Calculated properties

Im-3m Li(110) on Pnma Pt3Ge2(001) / r²SCAN+rVV10 / work of interfacial separation: 2.46 J m⁻² / smallest cross-interface atomic separation: 2.42 Å / V_CPD: -1.63 eV
1L-ScOBr/1L-SnS / r²SCAN+rVV10 with HSE06 band edges (remark: this method failed a lab check: barrier for holes) / valence band offset of the bottom layer with respect to the top layer: 3.05 eV